Simulation summary

1. MgScRhPd, (110) film, about 11 Å thick, with Cd for the outermost Mg: v2-sregTM electron work function 4.2 eV
2. VPtS4 in No. 12, atomically thin sheet, 1 layer: r²SCAN+rVV10 electron work function 6.3 eV
3. (100)-oriented CaCu2As2 surface in No. 129, 4.1 Å film: PBEsol electron work function 4.1 eV
4. (100)-oriented CuSnBiTe3 surface in No. 11, 9.0 Å film: PBEsol electron work function 4.4 eV
5. (10-10)-oriented La6AlTe2 surface in No. 189, 22.4 Å film: r²SCAN+D3(BJ)-ATM electron work function 3.0 eV
6. NiCuS4, chlorine at the sulfur position (Cl_S) (site 2 of 2) in a sheet, 1 in 24: PBEsol electron work function 5.1 eV
7. BaAgSi, (11-20)-oriented slab, about 11 Å thick (on the ordered crystal's own axes), with Zn for the outermost Ag: r2SCAN electron work function 3.1 eV
8. (001)-oriented Mo surface in No. 223, 8.1 Å film: HSE06 electron work function 4.2 eV [experimental value: Mo (bcc, Im-3m): work function 4.53 eV (single crystal, (001) face)]
9. (111)-oriented α′-Ag3In surface in No. 221, 7.2 Å film: r2SCAN (remark: doubtful) electron work function 4.4 eV
10. RhSn2, (101)-oriented slab, about 11 Å thick, with Ga for the outermost Sn: PBEsol electron work function 4.6 eV
11. (100)-oriented PdPtGe surface in No. 129, 9.6 Å film: r²SCAN+SOC electron work function 4.9 eV
12. W2Pt3Pd in Pmm2, (110) surface, 9.0 Å film: vdW-DF2 electron work function 5.2 eV
13. (101)-oriented Mg5Zn4Al4 surface in No. 87, 3.8 Å film: PBEsol electron work function 3.8 eV
14. (010)-oriented ScPdAu4 surface in No. 12, 17.3 Å film: r2SCAN electron work function 4.8 eV
15. Ni3Sn2 in R-3m, (10-11) surface, 13.2 Å film: LDA electron work function 4.7 eV
16. Ca2Mg2Cu, (11-20) film, about 8 Å thick (on the ordered crystal's own axes): MS-PBEl electron work function 3.2 eV